Calculated properties

1. amorphous InGaZnO_x (In/Ga/Zn molar ratio 3/1/1), In atom (with a share of the trapped electrons; neighbours O at 2.09, 2.12 and 2.22 Å; nearest metal Ga at 2.74 Å; 1.74 Å from the defect) at an O vacancy with one H 3.6 Å away (charge -1; as H on metal; the missing O was bonded to 3 In; the metals nearest to the vacant site are Ga at 1.7 Å, In at 1.7 Å, In at 2.3 Å, In at 3.1 Å and In at 3.1 Å): HSE06 on r2SCAN geometries (remark: such values missed their lab check, which had only other elements; a learned potential made the glass; it may ionize in a larger cell; metals trap two of the electrons, and in HSE06 such forms are almost never as stable as charge +1; the sign means little, as η is near 1) quadrupole coupling constant C_Q of ¹¹⁵In 313 MHz, quadrupolar asymmetry parameter η_Q 0.98
2. elementary step HCOOH(ad) → HCOO(ad) + H(ad) on acac-modified Mo(110) (ligand density 2.3 nm⁻²), 1.75 nm² cell, acac: acetylacetonate: harmonic transition-state theory on RPBE//rev-vdW-DF2 (remark: the layer has a lower arrangement that the search missed; any barrier to entering the layer is left out) log₁₀ of the reaction probability per gas-surface collision at 300 °C, without blocking by the layer -9.0